DFT results

Formula, Space group, Functional, Result
Tl5Sb4Bi, Cm, PET-OMat-S (machine-learned potential), average volume per atom 39.9 Å³ per atom
AlO₃Sc, #167, PBE0, computed electronic band gap 6.55 eV